{"compound": "amorphous SiO2 surface bearing 4.1 OH groups per nm²", "system": "reaction O-[C4H12NSi]* + TiCl4 → O-TiCl3* + [C4H12NSi]Cl at a full inhibitor layer of bis(dimethylamino)dimethylsilane (bound by SiMe2(NMe2)2 + H* → SiC4H12N* + C2H7N; 2.1 per nm²), less one molecule per cell,, supercell area 1.45 nm², p_gas = 10 Pa", "method": "transition-state theory on HSE06-D3(BJ)//r2SCAN+rVV10", "remark": "not checked against measurements; one patch of a glass that a learned potential made; the reference layer relaxed to a lower form; the slab has a lower form; with estimated vibrations", "log10 of the rate constant from the adsorbed state in s⁻¹ at 250 °C": -5.1}